Al_6/α-cristobalite SiO2(101), F coverage 4.9 per nm², lowest-energy geometry found, no chemical reaction with the support by r2SCAN+rVV10 (remark: this method missed its lab check; rests on an intact structure that is metastable against reacting with the surface) => cluster binding energy per atom vs. separated adatoms on the surface (positive = bound) 1.91 eV, binding energy of one atom to the rest of the adsorbed cluster, relative to an isolated adatom (positive if bound) 2.98 eV, energy per metal atom referenced to the bulk phase of the metal 1.59 eV, average energy per atom needed to remove all atoms of the cluster from the surface to vacuum as free atoms 2.15 eV, splitting energy into 4-atom + 2-atom adsorbed clusters 4.08 eV, splitting energy into 3-atom + 3-atom adsorbed clusters 3.82 eV
hydrogen interstitial (H_i) in amorphous Ga-Zn oxide with Ga:Zn = 2:1, realization no. 1 of the 168-atom cell by HSE06 (relaxed in HSE06) + transition-state theory with r2SCAN prefactors (remark: a learned potential made the glass; the activation energy is too high, to judge by measurements) => common logarithm of the defect's diffusion coefficient in cm² s⁻¹, charge state +1, 100 °C -16.6, common logarithm of the defect's diffusion coefficient in cm² s⁻¹, charge state +1, 200 °C -13.3, common logarithm of the defect's diffusion coefficient in cm² s⁻¹, charge state +1, 300 °C -11.2, common logarithm of the defect's diffusion coefficient in cm² s⁻¹, charge state +1, 400 °C -9.7